Calculated properties

With PBEsol, we obtain for CdKSbBr3Cl3 in P1 a direction-averaged optical dielectric constant of 3.626 and a polarization-averaged long-wavelength refractive index of 1.904. Calculations on MgGa2GeO6 in R3 with r2SCAN+D3(BJ) yield a cell volume per atom of 9.6 Å³/atom. With r2SCAN, we obtain for SnHgAg2S3Se in Cm (remark: without LO-TO splitting) a highest-frequency Γ mode without LO–TO splitting of 330 cm-1. Calculations on Ga2SrO4 in P21 with MACE-MPA-0 (machine-learned potential) yield a heat of formation of -2.39 eV/atom.